ordered Cd0.5Zn0.5Al2O4 (space group F-43m) was studied in DFT (PBE), where its formation energy per atom equals -2.52 eV per atom. Zn2Mg5O7 (space group I4/mmm) ([001] axis strained by +2.4%, remaining dimensions unchanged) was studied in DFT (PBE), where its effective mass of electrons equals 0.29 m₀. Within DFT-LDA, Ge2VAsS5 (space group P3m1) is found to have a total magnetic moment per atom of 0.22 μB per atom. Within DFT (PBEsol), W2MoO9 (space group Cmmm) (+1.12% shear strain between [010] and [100]) (remark: doubtful: the gap is so narrow that the bands may be inverted) is found to have a hole effective mass m_h* harmonically averaged over directions of 1.832 m₀.